Q: What does r2SCAN give for a (100) thin film of ZrRu₂Si₂ (slab thickness of about 8 Å, indexed in the ordered cell, Ru atoms nearest the surface replaced with Ni) (remark: doubtful)?
A: The WF is 4.7 eV.